First-principles data

tetragonal AlMn3Pd12 in P4/mmm | r²SCAN | mean net atomic charge of Mn from Bader analysis: 0.97 e | mean net atomic charge of Pd from Bader analysis: -0.39 e | mean net atomic charge of Al from Bader analysis: 1.76 e
C9H8F7NSi in P-1 | r2SCAN+rVV10 | mean net atomic charge of N from Bader analysis: -1.07 e | mean net atomic charge of H from Bader analysis: 0.03 e | mean net atomic charge of Si from Bader analysis: 3.16 e | mean net atomic charge of C from Bader analysis: 0.31 e | mean net atomic charge of F from Bader analysis: -0.73 e